Computed values

compound, symmetry, system, theory, remark, result
ScGaAl2N4, Cmmm, "Si substituting for Ga, 1 in 4", mBEEF, doubtful: it includes the strain energy of another functional's geometry, substitution energy 0.07 eV
tetragonal MgPd₇Te₂, "I4/mmm, #139", "neutral V_{Pd} (8-fold site), 30-atom cell, chemical potentials of the pure elements", GGA-PBEsol, -, formation enthalpy 0.46 eV
tetragonal Sc₂Ag₃, "I4/mmm, #139", "(110) surface plane, thickness t = 4.9 Å", r²SCAN, -, average nearest-neighbor distance 2.797 Å; slab thickness between the outermost nuclei 2.511 Å; shortest interatomic distance d_min 2.782 Å
tetragonal CaPdMnGe₂, "I4̄m2, #119", "(100) surface plane, thickness t = 8.3 Å", r²SCAN, -, total magnetic moment per atom 0.73 Bohr magnetons per atom
monoclinic Na₂Te₃Mo₃O₁₆, "C2, #5", "neutral V_{O} (site 3 of 8), simulation box of 24 atoms", r²SCAN, -, computed HOMO-LUMO gap 0.974 eV
Sc3MnS6, R3, "Zr substituting for Sc (site 1 of 3), 1 in 9", HSE, -, substitution energy -0.79 eV
KAgF4, I4/mcm, "neutral Ag interstitial, 24-atom cell, from the pure elements", MACE-MPA-0 (machine-learned potential), -, formation enthalpy -0.41 eV
tetragonal SrPtGa₆, "P4/mmm, #123", "neutral Hᵢ, simulation box of 32 atoms", HSE, -, density of electronic states g(E) within roughly 0.4 eV on either side of the Fermi level 0.233 states/eV per atom
triclinic Pt₂Au₁₃, "P1̄, #2", "neutral Oᵢ, in the platinum-rich limit, using a cell of 30 atoms", GGA-PBEsol, -, formation enthalpy 1.42 eV
USiS, P4/nmm, "(100) surface, 9.3 Å film", LDA, -, total magnetic moment per atom 0.56 Bohr magnetons per atom
wurtz-kesterite Li₂CoSnS₄, -, "Sb_{Co}, substituted fraction x = 1/4", vdW-DF2, -, total spin magnetic moment of the cell 8 μB; largest single-site spin moment (m_max) 2.218 μB
tetragonal Ni₆SiSb, "P4/mmm, #123", "Bi_{Sb}, substituted fraction x = 1/4", r²SCAN, -, substitution energy 1.39 eV
triclinic NaInSb, "P1, #1", "As_{Sb} (8-fold site), substituted fraction x = 1/12", SevenNet-l3i5+D3(BJ) (machine-learned potential), doubtful, substitution energy -0.28 eV
Cu2SnBr6, -, sheet, HSE, -, ionization potential 6.75 eV
orthorhombic FeCoNi₄, "Pmm2, #25", -, MEAM (force field), -, G_Hill 86.88 GPa; VRH-averaged elastic modulus E 226.3 GPa; Poisson's ratio (Voigt–Reuss–Hill average) 0.302; polycrystalline longitudinal elastic wave velocity v_l 5.949 km s⁻¹; S-wave velocity of the polycrystalline material 3.168 km s⁻¹; elastic Debye temperature θ_D 471.3 K
L12 CrPt₃, -, "(111) surface plane, thickness t = 8.9 Å", GGA-PBEsol, doubtful, density of electronic states g(E) within roughly 0.2 eV on either side of the Fermi level 1.453 states/eV per atom